Computed values

Compound & Symmetry & Case & Theory & Result \\
\hline
Cd8Se3Te5 & Cm & neutral Te vacancy (site 1 of 3), 32-atom cell & r2SCAN meta-GGA & mean radial shift ⟨Δr⟩ of the defect's first neighbours (negative if inward) -0.373 Å; displacement d_max of the most displaced host atom 0.876 Å \\
(1 1 0) NaO2Cl surface & C2/c & 12.9 Å film & HSE06 hybrid DFT & calculated bandgap energy 4.37 eV \\